Calculated properties

| Formula | Case | Theory | Remark | top-interface electron barrier change from the unmodified interface [eV] |
|---|---|---|---|---|
| a shorted capacitor of polar (Pca21) Hf0.5Zr0.5O2 (001) between Ti-ended TiN(111) electrodes | 8 cation planes thick, ordered alloy, rock-salt TiN strained to fit the film, abrupt single-domain model, polarization counted from cubic fluorite, with Ru in place of the metal of the electrode's first plane at its top interface, polarized toward the top interface | LDA on r2SCAN+rVV10 geometries | not checked against measurements; the reference film became distorted at an interface | 2.03 |
| a shorted capacitor of polar (Pca21) Hf0.5Zr0.5O2 (001) between W(110) electrodes | 8 cation planes thick, ordered alloy, bcc W strained to fit the film, abrupt single-domain model, polarization counted from cubic fluorite, with Nb in place of the metal of the electrode's first plane at its top interface, polarized toward the top interface | RPBE on r2SCAN+rVV10 geometries | not checked against measurements | -0.76 |
| Ru/o-Hf<sub>0.5</sub>Zr<sub>0.5</sub>O<sub>2</sub>/Ru stack in short circuit ((111)-oriented Pca2_1 film, (0001)-oriented metal) | 6 cation planes, ordered alloy film, hcp Ru strained in-plane to the film, monodomain with abrupt interfaces, P from cubic fluorite, top electrode's first atomic layer swapped entirely for Mo, up-polarized (toward the top interface) | RPBE on r2SCAN+rVV10 geometries | not checked against measurements | -0.66 |